First-principles data

Formula  Symmetry  System  lab value  Theory  Remark  Result
trigonal Co$_2$NBr  No. 156  -  -  MACE-MPA-0 (machine-learned potential)  -  elastic constant C44 16.98 GPa; Poisson's ratio (Hill average) 0.292; longitudinal speed of sound in a polycrystal 3.812 km/s; transverse speed of sound in a polycrystal 2.066 km/s; elastic Debye temperature 287.3 K
rhombohedral InGaAsSb  No. 160  uniaxially strained by -1% along [0001]  -  PBEsol  -  density of states within about 0.2 eV of the Fermi level 0.105 states/eV per atom; energy relative to the unstrained cell 0.741 meV/atom; uniaxial stress, positive in tension -0.842 GPa
monoclinic HfWO$_5$  No. 6  biaxial ε$_∥$ = -0.75%, (100) plane  -  PBE  -  longest distance from O to its first shell of neighbours 2.184 Å; strain normal to the (100) plane 0.453 %
monoclinic In$_3$PAsSb  No. 8  biaxial ε$_∥$ = +0.75%, (001) plane  -  PET-MAD-S 1.6 (machine-learned potential)  -  volume 29.7 Å³ per atom
rhombohedral WSiC$_2$  No. 160  -  -  PBE  -  formation energy 0.28 eV per atom
HgPSeS$_2$  -  2D sheet  -  HSE06@PBE  -  electron affinity 3.83 eV
GeWO5  I4mm  on the lattice of SnWO5  -  PBEsol  -  mean distance to the nearest neighbour 1.893 Å; mean distance from the Ge site to its 5 nearest neighbours 1.930 Å
orthorhombic ScGeSbTe$_4$  No. 67  biaxial ε$_∥$ = +1.6%, (001) plane  -  PBE  -  volume 31.3 Å³ per atom
tetragonal Ba$_2$ZrTiO$_6$  No. 123  under +2.25% shear between [001] and [100]  -  PBEsol  -  mean distance to the nearest neighbour 2.175 Å; shortest distance from Ba to its first shell of neighbours 2.865 Å; longest distance from Ba to its first shell of neighbours 2.918 Å
cubic V$_3$Si  -  -  -  PBEsol  doubtful: the average over energy may be far from the value at the Fermi level itself, and can even change the other way  density of states within about 0.2 eV of the Fermi level 1.519 states/eV per atom
trigonal MgHgSe$_2$  No. 156  uniaxially strained by -1.5% along [1$\bar{1}$00]  -  vdW-DF-cx  -  lowest optical phonon at the zone centre (negative if imaginary) 28.12 cm⁻¹
rhombohedral ZrMoSi$_2$  No. 166  -  -  PBE  -  density 5.781 g/cm³; mean distance to the nearest neighbour 2.556 Å; lattice constant a 3.686 Å; lattice constant c 17.82 Å; mean distance from the Mo site to its 6 nearest neighbours 2.514 Å
Pt4GeSi3  Pm  -  -  LDA  -  calculated band gap 0.00 eV
monoclinic W$_4$S$_7$Se  No. 6  uniaxially strained by -0.5% along [010]  -  GFN1-xTB (tight binding)  -  hole mass (harmonic mean over directions) 0.685 m_e; energy relative to the unstrained cell 0.262 meV/atom; uniaxial stress, positive in tension -0.983 GPa
trigonal Ba$_2$ZrTiS$_6$  No. 164  biaxial ε$_∥$ = -3.6%, (11$\bar{2}$0) plane  -  rev-vdW-DF2  -  calculated band gap 0.00 eV
orthorhombic MgZnHgTe$_3$  No. 44  biaxial ε$_∥$ = +1%, (001) plane  -  r²SCAN  -  volume 32.8 Å³ per atom
rhombohedral TiBiFe₂O₆  R3  -2.4% uniaxial strain along [0001]  -  MACE-MPA-0 (machine-learned potential)  -  energy relative to the unstrained cell 2.423 meV/atom; uniaxial stress, positive in tension -2.654 GPa
orthorhombic Y$_3$ScIn$_2$N$_6$  No. 47  -  -  r²SCAN  -  calculated band gap 0.80 eV
orthorhombic GaAl$_2$AsSb$_2$  No. 44  pressure: 6 GPa  -  PBEsol  -  lowest optical phonon at the zone centre (negative if imaginary) 47.19 cm⁻¹
NaBiHfTiO6  F-43m  -  -  PBEsol  doubtful  mean electron effective mass 0.28 electron masses
trigonal Al$_2$NP  No. 156  biaxial ε$_∥$ = -0.75%, (10$\bar{1}$0) plane  -  MACE-MPA-0 (machine-learned potential)  -  energy relative to the unstrained cell 1.176 meV/atom; mean in-plane stress, positive in tension -1.658 GPa
LaSbSc2O6  R32  -  -  PBEsol  -  hole mass (harmonic mean over directions) 1.619 m_e
KLiTa2O6  R3  -1.5% biaxial strain in the (0001) plane  -  PBEsol  -  lattice constant a 5.459 Å; lattice constant c 13.97 Å; density 6.964 g/cm³; mean distance to the nearest neighbour 2.014 Å; shortest distance from O to its first shell of neighbours 1.925 Å; longest distance from O to its first shell of neighbours 2.148 Å
4H-SiC  -  P63mc configuration 1 prior to optimization  SiC (cubic, F-43m): smallest direct gap = 6.0 eV (300 K)  PBEsol  -  calculated smallest direct gap 3.240 eV